Computed values

At the r2SCAN meta-GGA level, Ca2InSn2 (P4/mbm) shows a shear modulus of 22.5 GPa, a Young's modulus of 57.3 GPa, a Poisson ratio of 0.28, a density of 5.01 g/cm³, a hydrostatic bulk modulus of 42.5 GPa and a universal anisotropy index of 1.4.
According to r2SCAN meta-GGA, Ag4InF8 (R-3m) has an electrons per atom (filled shells, Ag 4d) of 9.8, a band centre from the Fermi level (filled shells, Ag 4d) of -2.10 eV, an electrons per atom (filled shells, In 5s) of 0.4, a band centre from the Fermi level (filled shells, In 5s) of -6.56 eV, an electrons per atom (filled shells, In 5p) of 0.5 and a band centre from the Fermi level (filled shells, In 5p) of -5.02 eV.
According to r2SCAN meta-GGA, TaWIr2 (Pmmm) has a colour CIELAB (L*) of 78, a colour CIELAB (a*) of -3, a colour CIELAB (b*) of -4 and a colour CIELAB (C*) of 4.
According to r²SCAN + SOC, Cs3In2Cl9 (R-3c) has a valence spin splitting of 0.00 meV, a valence spin splitting coefficient α of 0.00 eV Å, a conduction spin splitting of 0.00 meV and a conduction spin splitting coefficient α of 0.00 eV Å.
At the r2SCAN meta-GGA level, Pu2Au3Al4Si2 (Cmmm) shows an energy of formation of -0.63 eV/atom.
At the r2SCAN meta-GGA level, Na2Fe2OSe2 (I4/mmm) shows an electrons per atom (filled shells, Fe 3d) of 6.4, a band centre from the valence band top (filled shells, Fe 3d) of -3.08 eV, an electrons per atom (filled shells, O 2p) of 5.2, a band centre from the valence band top (filled shells, O 2p) of -5.39 eV, an electrons per atom (filled shells, Se 4p) of 5.1 and a band centre from the valence band top (filled shells, Se 4p) of -2.94 eV.
At the r2SCAN meta-GGA level, Mg6InGa2 (Immm) shows a states at the Fermi level of 0.35 per eV per atom.
At the r²SCAN+rVV10 level, Sb4Se3 (R-3m) (remark: metallic, and in good metals electrons carry most of the heat) shows a bulk over shear modulus of 1.70, a longitudinal sound speed of 3.24 km/s, a transverse sound speed of 1.86 km/s, a mean sound speed of 2.07 km/s, a Debye temperature of 202 K and a minimum lattice thermal conductivity of 0.42 W/(m K).
According to HSE06 hybrid DFT, RbK2LiPb4 (Cmcm) has a theoretical band gap of 0.38 eV.
At the r2SCAN meta-GGA level, CaLa8S12 (Cc) shows a states at the Fermi level of 0.69 per eV per atom.
According to r²SCAN+rVV10, Na3Cl (P4/mmm) has a states at the Fermi level of 0.28 per eV per atom.
At the r2SCAN meta-GGA level, V5Cr4Fe (P4/mmm) shows a states at the Fermi level per eV per atom of its element (V 3d) of 0.72, a states at the Fermi level per eV per atom of its element (Cr 3d) of 0.50 and a states at the Fermi level per eV per atom of its element (Fe 3d) of 0.23.